non-crystalline InGaZnO4 formed by cooling at 3 kelvin per picosecond, O atom (bonded to 2 In, 1 Ga and 1 Zn; 3.77 Å from the defect) at an O vacancy holding one H (charge +1; as H on metal; the missing O was bonded to 1 In, 1 Ga and 2 Zn; nearest metals Zn at 1.7 Å, Zn at 1.8 Å, Ga at 2.1 Å, In at 3.0 Å and Zn at 3.2 Å) by r2SCAN (remark: such values missed their lab check; a learned potential made the glass; includes a lasting rearrangement of the glass) → quadrupole coupling C_Q of ¹⁷O -1.45 MHz, field-gradient asymmetry η 0.79
amorphous In-Ga-Zn oxide (In:Ga:Zn = 1:1:2), O atom (bonded to 1 In, 1 Ga and 2 Zn; 3.32 Å from the defect) at interstitial H (charge +1; as a hydroxyl; nearest metals Zn at 2.5 Å, Zn at 2.6 Å, In at 2.7 Å, In at 2.8 Å and Ga at 2.9 Å) by HSE06 on r²SCAN geometries (remark: such values missed their lab check; a learned potential made the glass; includes a lasting rearrangement of the glass) → quadrupole coupling C_Q of ¹⁷O -3.13 MHz
amorphous In-Ga-Zn-O (In:Ga:Zn = 4:2:3), O atom (bonded to 2 In, 1 Ga and 1 Zn; 3.90 Å from the defect) at an O vacancy holding two H (charge 0; as two H on metals; the missing O was bonded to 3 In; nearest metals In at 1.9 Å, In at 2.2 Å, In at 2.3 Å, Zn at 2.9 Å and Zn at 3.2 Å) by HSE06 on r²SCAN geometries (remark: such values missed their lab check; a learned potential made the glass) → quadrupole coupling C_Q of ¹⁷O -3.16 MHz
amorphous In-Ga-Zn-O (In:Ga:Zn = 5:1:3), O atom (bonded to 2 In, 1 Ga and 1 Zn at 1.87 to 2.43 Å), defect-free, quenched sample 2 by r2SCAN (remark: such values missed their lab check; a learned potential made the glass) → quadrupole coupling C_Q of ¹⁷O 1.92 MHz, field-gradient asymmetry η 0.86